- orthorhombic KAsHf2O6 in #38: r²SCAN volumetric mass density 6.848 g cm⁻³, mean nearest-neighbour distance 2.043 Å, lattice constant a 8.129 Å, b-axis length 5.691 Å, lattice parameter c 5.943 Å, mean As-site bond distance (CN = 5) 2.141 Å
- tetragonal Mn3Au4In in #139: PBEsol+DMFT (remark: not the ground state) calculated band gap Eg 0.0 eV
- tetragonal MnPtNi2 in #123, using the MnPtPd2 cell parameters: HSE06 density of states within about 0.2 eV of the Fermi energy 0.282 states/eV per atom, spin polarization near EF -10.85 %, max. atomic spin moment ms 4.395 μB
- C2H8BrN in C2/m, on the lattice of C2H8IN: HSE06+D3 me* 0.86 mₑ
- rhombohedral HfTi3WC5 in #160: HSE12s calculated band gap Eg 0.0 eV
- La2Ag3Al in Fmmm: optB88-vdW density of states within about 0.4 eV of the Fermi energy 0.835 states/eV per atom
- tetragonal Ag2Bi2O2SSe in #99: TASK me* 0.26 mₑ
- Ag4Ge2S4TeSe in Cm, -1% biaxial strain in the (001) plane: LAK calculated band gap Eg 1.1 eV
- trigonal zirconium(IV) molybdate in #164, under uniaxial strain of +1% in the [1-100] direction: vdW-DF-C09 calculated smallest valence-to-conduction band gap at the same k-point 3.208 eV
- orthorhombic MnCo2B4 in #71: LDA density of states within about 0.2 eV of the Fermi energy 0.421 states/eV per atom, spin polarization near EF 38.24 %, max. atomic spin moment ms 1.305 μB, magnetocrystalline anisotropy per atom (positive favours an easy axis over an easy plane) 0.005 meV atom⁻¹, magnetocrystalline anisotropy energy density (positive for an easy axis) 0.100 MJ/m³, orbital contribution to the magnetic moment of the most magnetic element -0.020 μB
- rhombohedral La6UO12 in #148: PBEsol (remark: without LO-TO splitting) highest Γ-point phonon frequency 683 1/cm
- tetragonal FeTi2Ga2 in #127, ε_biax = +3% in the (001) plane: PBEsol+SOC net magnetic moment μ 0.2 μB per atom